compound; symmetry; system; theory; remark; E_f [eV]
Mo2Ru3Si3Ge2; P2/m; neutral Si vacancy (next to 2 Ge, 4 Mo, 4 Ru and 4 Si), 30-atom cell, from the pure elements; DFT-PBEsol; -; 2.26
AgPt₈; I4/mmm; neutral B interstitial defect (Bᵢ), 27-atom cell, Pt-rich; r²SCAN+D3(BJ); doubtful: it includes the strain energy of another functional's geometry; -0.61
Zr4IrPt; P4/mcc; neutral Pt interstitial, 24-atom cell, from the pure elements; r²SCAN+SOC; doubtful: it includes the strain energy of another functional's geometry; 0.44
Mg3La4; P2/m; neutral La-on-Mg antisite, 28-atom cell, Mg-rich; DFT-HSE06; doubtful: it includes the strain energy of another functional's geometry; 0.54
Co2Al2Ge; P-3m1; neutral Co interstitial, 30-atom cell, from the pure elements; DFT-r2SCAN; -; -0.82
CrFe2GaC; P4/mmm; neutral Ga-on-Fe antisite, 30-atom cell, from the pure elements; DFT-PBEsol; -; 1.72
Sn₄CuPd; Fmmm; neutral Sn vacancy (VSn), 24-atom cell, from the pure elements; PET-MAD-S 1.6 (machine-learned potential); -; 0.23
AlLiSi₂O₆; C222; neutral Al self-interstitial (Alᵢ), 40-atom cell, from the pure elements; optB88-vdW; doubtful: it includes the strain energy of another functional's geometry; 3.60
Cu₂Y₂Mg; P4/mbm; neutral Mg vacancy (VMg), 30-atom cell, from the pure elements; DFT (LDA); doubtful: it includes the strain energy of another functional's geometry; 1.81
Mn₂TaSi; Fm-3m; neutral Si vacancy (VSi), 32-atom cell, from the pure elements; DFT-r2SCAN; -; 4.42
Hf4S3Se4Te; Pm; neutral Se-on-S antisite (site 3 of 3), 24-atom cell, from the pure elements; r²SCAN+D3(BJ); -; 0.54
Ti3Rh2In3; P-62m; neutral In vacancy, 24-atom cell, from the pure elements; DFT-PBEsol; -; 2.11
MoW₃Ge₄Si₄; P4mm; neutral Ge vacancy (VGe) (next to 1 Ge, 4 Si and 5 W), 48-atom cell, from the pure elements; DFT-PBEsol; -; 1.96
BiRh₂MgO₆; R3; neutral antisite Rh on the Bi sublattice (RhBi), 40-atom cell, from the pure elements; DFT-PBEsol; -; 1.43
W₃TiN₄; Imm2; neutral N self-interstitial (Nᵢ), 32-atom cell, from the pure elements; optB88-vdW; doubtful: it includes the strain energy of another functional's geometry; 4.21
Cu₂CaSr₂; P4/mbm; neutral B interstitial defect (Bᵢ), 30-atom cell, from the pure elements; SOGGA; doubtful: it includes the strain energy of another functional's geometry; 1.00
Al₃Cu₂Ag₃; P3m1; neutral Cu vacancy (VCu) (next to 3 Ag and 9 Cu), 32-atom cell, from the pure elements; DFT-HSE06; doubtful: it includes the strain energy of another functional's geometry; 0.74
Bi₃Ca₄Ba₂F₂; I4/mmm; neutral Bi vacancy (VBi) (8-fold site), 33-atom cell, from the pure elements; MACE-MPA-0 (machine-learned potential); -; 3.49
Fe₁₃Si₃; Pm-3m; neutral Fe vacancy (VFe) (site 2 of 4), 32-atom cell, Fe-rich; MACE-MPA-0 (machine-learned potential); -; 2.25
NbHf₂TiO₈; Cmm2; neutral antisite Nb on the Hf sublattice (NbHf) (site 1 of 2), 24-atom cell, from the pure elements; DFT-HSE06; doubtful: it includes the strain energy of another functional's geometry; 2.99
CoFe₆; R-3m; neutral Fe vacancy (VFe) (next to 8 Fe), 28-atom cell, Co-rich; MACE-MPA-0 (machine-learned potential); -; 1.99
Ba2ZrSnO6; P4/mmm; neutral Ba vacancy, 30-atom cell, from the pure elements; r²SCAN+D3(BJ)-ATM; doubtful: it includes the strain energy of another functional's geometry; 10.15
WV₂B₆; P6/mmm; neutral B vacancy (Vac_B), 27-atom cell, from the pure elements; SevenNet-0 (machine-learned potential); -; 0.13
WTi2IrO8; Cmm2; neutral O vacancy (site 3 of 4), 24-atom cell, from the pure elements; DFT-r2SCAN; -; 4.28
Cu₄RhSc; F-43m; neutral antisite Sc on the Cu sublattice (ScCu), 24-atom cell, from the pure elements; MS-B86bl; doubtful: it includes the strain energy of another functional's geometry; 0.33
LaMn12; I4/mmm; neutral Mn vacancy (10-fold site), 26-atom cell, Mn-rich; MACE-MPA-0 (machine-learned potential); -; 1.76
Al₅InPAs₅; P1; neutral In self-interstitial (Inᵢ), 36-atom cell, from the pure elements; DFT-r2SCAN; doubtful; 4.73
PdCs₂H₄; P4₂/mnm; neutral H vacancy (VH) (site 2 of 2), 28-atom cell, from the pure elements; LAK; doubtful: it includes the strain energy of another functional's geometry; 0.99
MgCd6ZnSe8; I-4m2; neutral H interstitial, 32-atom cell, from the pure elements; MACE-MPA-0 (machine-learned potential); -; 1.24
Ru₂LaSrSi₂; P4mm; neutral Si vacancy (VSi) (site 2 of 2), 24-atom cell, from the pure elements; BEEF-vdW; -; 3.28
ordered Ba₀.₅Sr₀.₅Al₂; F-43m; neutral Al vacancy (VAl), 24-atom cell, from the pure elements; DFT-HSE06; doubtful: it includes the strain energy of another functional's geometry; 1.11
YLiS₂; I4₁/amd; neutral Li self-interstitial (Liᵢ), 32-atom cell, from the pure elements; MACE-MPA-0 (machine-learned potential); -; -0.34